Simulation summary

Co2NiAgAl4 (Cmmm) | LDA (remark: doubtful: it includes the strain energy of another functional's geometry) | ΔHf -0.47 eV atom⁻¹
orthorhombic SnSeTe (Pnma, #62) | LDA (remark: doubtful: it includes the strain energy of another functional's geometry) | ΔHf -0.20 eV atom⁻¹
hexagonal TiHf₅Zr₃ (P6̄2m, #189) | r2SCAN | ΔHf 0.04 eV atom⁻¹
orthorhombic WReSe₄ (Pmmn, #59), free-standing 2D crystal, 1-layer-thick film | r2SCAN+D3(BJ) | ΔHf -0.30 eV atom⁻¹